According to DFT-r2SCAN, Fe5Si (P-3m1) has a shear modulus of 49.0 GPa, a Young's modulus of 135 GPa, a Poisson ratio of 0.37, a density of 7.42 g/cm³, a hydrostatic bulk modulus of 177 GPa and a universal anisotropy index of 19.

At the DFT-r2SCAN level, K2NaCuF6 elpasolite shows a shear modulus of 30.8 GPa, a Young's modulus of 77.2 GPa, a Poisson ratio of 0.25, a density of 3.37 g/cm³, a hydrostatic bulk modulus of 52.3 GPa and a universal anisotropy index of 0.34.

At the DFT-r2SCAN level, Mg4Au2Sn (R-3m) shows a shear modulus of 17.6 GPa, a Young's modulus of 48.0 GPa, a Poisson ratio of 0.36, a density of 6.93 g/cm³, a hydrostatic bulk modulus of 57.6 GPa and a universal anisotropy index of 3.5.

According to r2SCAN+rVV10, ScSb3S6 (P21/m) has a shear modulus of 18.8 GPa, a Young's modulus of 47.8 GPa, a Poisson ratio of 0.27, a density of 4.28 g/cm³, a hydrostatic bulk modulus of 31.9 GPa and a universal anisotropy index of 1.8.

At the DFT-r2SCAN level, LaCu4Ga6 (P-6m2) shows a shear modulus of 40.3 GPa, a Young's modulus of 107 GPa, a Poisson ratio of 0.32, a density of 7.66 g/cm³, a hydrostatic bulk modulus of 98.8 GPa and a universal anisotropy index of 0.22.

At the DFT-r2SCAN level, ZrNF (P21/c) shows a shear modulus of 65.6 GPa, a Young's modulus of 173 GPa, a Poisson ratio of 0.32, a density of 5.43 g/cm³, a hydrostatic bulk modulus of 158 GPa and a universal anisotropy index of 2.1.

At the DFT-r2SCAN level, VPd15Sn4 (P4/mmm) shows a shear modulus of 65.3 GPa, a Young's modulus of 173 GPa, a Poisson ratio of 0.33, a density of 11.2 g/cm³, a hydrostatic bulk modulus of 169 GPa and a universal anisotropy index of 0.26.

At the DFT-r2SCAN level, LaZnAl (Pnma) shows a shear modulus of 41.4 GPa, a Young's modulus of 99.3 GPa, a Poisson ratio of 0.20, a density of 5.57 g/cm³, a hydrostatic bulk modulus of 53.9 GPa and a universal anisotropy index of 0.61.

At the DFT-r2SCAN level, BiZrIrO6 (P-31c) shows a shear modulus of 55.9 GPa, a Young's modulus of 148 GPa, a Poisson ratio of 0.32, a density of 8.03 g/cm³, a hydrostatic bulk modulus of 134 GPa and a universal anisotropy index of 0.61.

At the DFT-r2SCAN level, Mn4GaC2As (P-6m2) shows a shear modulus of 93.5 GPa, a Young's modulus of 234 GPa, a Poisson ratio of 0.25, a density of 7.08 g/cm³, a hydrostatic bulk modulus of 156 GPa and a universal anisotropy index of 0.00.

According to r2SCAN+U, Ba4Bi3FeO12 (Im-3m) has a shear modulus of 72.9 GPa, a Young's modulus of 184 GPa, a Poisson ratio of 0.26, a density of 7.67 g/cm³, a hydrostatic bulk modulus of 129 GPa and a universal anisotropy index of 0.01.

According to DFT-r2SCAN, UFeB4 (Pbam) has a shear modulus of 195 GPa, a Young's modulus of 454 GPa, a Poisson ratio of 0.17, a density of 9.75 g/cm³, a hydrostatic bulk modulus of 224 GPa and a universal anisotropy index of 0.18.

According to DFT-r2SCAN, HfTi5N5 (C2/m) has a shear modulus of 142 GPa, a Young's modulus of 358 GPa, a Poisson ratio of 0.26, a density of 6.84 g/cm³, a hydrostatic bulk modulus of 247 GPa and a universal anisotropy index of 0.06.

According to DFT-r2SCAN, Cr2Ni3Pt3 (Pmmm) has a shear modulus of 96.8 GPa, a Young's modulus of 250 GPa, a Poisson ratio of 0.29, a density of 13.7 g/cm³, a hydrostatic bulk modulus of 200 GPa and a universal anisotropy index of 0.50.

According to r2SCAN+rVV10, Y3Sb2As (I4/mmm) has a shear modulus of 45.2 GPa, a Young's modulus of 111 GPa, a Poisson ratio of 0.23, a density of 5.81 g/cm³, a hydrostatic bulk modulus of 69.8 GPa and a universal anisotropy index of 0.91.

At the r2SCAN+rVV10 level, BaBiAs (P21/m) shows a shear modulus of 18.1 GPa, a Young's modulus of 46.2 GPa, a Poisson ratio of 0.28, a density of 6.92 g/cm³, a hydrostatic bulk modulus of 33.7 GPa and a universal anisotropy index of 0.85.

According to DFT-r2SCAN, Ti2Co6B (Fm-3m) has a shear modulus of 107 GPa, a Young's modulus of 278 GPa, a Poisson ratio of 0.30, a density of 7.89 g/cm³, a hydrostatic bulk modulus of 229 GPa and a universal anisotropy index of 0.14.

At the DFT-r2SCAN level, Sr3ZnRu2O9 (P-3m1) shows a shear modulus of 77.2 GPa, a Young's modulus of 200 GPa, a Poisson ratio of 0.29, a density of 6.10 g/cm³, a hydrostatic bulk modulus of 162 GPa and a universal anisotropy index of 0.03.

According to DFT-r2SCAN, La4Co2Zn3 (P2/m) has a shear modulus of 22.1 GPa, a Young's modulus of 57.7 GPa, a Poisson ratio of 0.30, a density of 6.81 g/cm³, a hydrostatic bulk modulus of 48.2 GPa and a universal anisotropy index of 0.35.

According to DFT-r2SCAN, VMoIr6 (P-6m2) has a shear modulus of 207 GPa, a Young's modulus of 520 GPa, a Poisson ratio of 0.26, a density of 19.2 g/cm³, a hydrostatic bulk modulus of 358 GPa and a universal anisotropy index of 0.07.

At the r2SCAN+rVV10 level, GeSiSe3 (P-31m) shows a shear modulus of 16.4 GPa, a Young's modulus of 42.4 GPa, a Poisson ratio of 0.30, a density of 4.80 g/cm³, a hydrostatic bulk modulus of 30.3 GPa and a universal anisotropy index of 5.0.

At the DFT-r2SCAN level, SrIn2GeSi (P3m1) shows a shear modulus of 29.9 GPa, a Young's modulus of 74.8 GPa, a Poisson ratio of 0.25, a density of 5.26 g/cm³, a hydrostatic bulk modulus of 49.1 GPa and a universal anisotropy index of 0.33.

At the DFT-r2SCAN level, BaMg6Ag4 (P-6m2) shows a shear modulus of 12.1 GPa, a Young's modulus of 33.3 GPa, a Poisson ratio of 0.38, a density of 4.73 g/cm³, a hydrostatic bulk modulus of 47.3 GPa and a universal anisotropy index of 0.46.

At the DFT-r2SCAN level, La10S19 (P42/n) shows a shear modulus of 39.9 GPa, a Young's modulus of 102 GPa, a Poisson ratio of 0.28, a density of 4.82 g/cm³, a hydrostatic bulk modulus of 75.4 GPa and a universal anisotropy index of 0.06.

At the DFT-r2SCAN level, Ta3NbGa2C2 (P3m1) shows a shear modulus of 120 GPa, a Young's modulus of 300 GPa, a Poisson ratio of 0.26, a density of 11.6 g/cm³, a hydrostatic bulk modulus of 204 GPa and a universal anisotropy index of 0.30.

At the DFT-r2SCAN level, Ti8C5 (R-3m) shows a shear modulus of 71.6 GPa, a Young's modulus of 188 GPa, a Poisson ratio of 0.31, a density of 4.60 g/cm³, a hydrostatic bulk modulus of 160 GPa and a universal anisotropy index of 4.1.

According to DFT-r2SCAN, BaSr2LaRh (P4/mmm) has a shear modulus of 12.1 GPa, a Young's modulus of 30.9 GPa, a Poisson ratio of 0.27, a density of 4.31 g/cm³, a hydrostatic bulk modulus of 21.4 GPa and a universal anisotropy index of 0.85.

At the DFT-r2SCAN level, ErPdAs (Pnma) shows a shear modulus of 57.2 GPa, a Young's modulus of 148 GPa, a Poisson ratio of 0.29, a density of 10.3 g/cm³, a hydrostatic bulk modulus of 119 GPa and a universal anisotropy index of 0.13.

According to DFT-r2SCAN, Ag2HgSiSe2S2 (Fmm2) has a shear modulus of 15.0 GPa, a Young's modulus of 41.3 GPa, a Poisson ratio of 0.38, a density of 5.73 g/cm³, a hydrostatic bulk modulus of 55.0 GPa and a universal anisotropy index of 0.80.

According to DFT-r2SCAN, Ca4CuAl3 (Pmm2) has a shear modulus of 20.4 GPa, a Young's modulus of 51.1 GPa, a Poisson ratio of 0.25, a density of 2.34 g/cm³, a hydrostatic bulk modulus of 32.1 GPa and a universal anisotropy index of 1.7.

At the DFT-r2SCAN level, BaRhCuSb2 (P4/nmm) shows a shear modulus of 34.9 GPa, a Young's modulus of 91.0 GPa, a Poisson ratio of 0.31, a density of 7.73 g/cm³, a hydrostatic bulk modulus of 77.9 GPa and a universal anisotropy index of 0.06.

According to r2SCAN+rVV10, Ba6IrO (P-31m) has a shear modulus of 4.2 GPa, a Young's modulus of 11.4 GPa, a Poisson ratio of 0.35, a density of 4.54 g/cm³, a hydrostatic bulk modulus of 12.0 GPa and a universal anisotropy index of 15.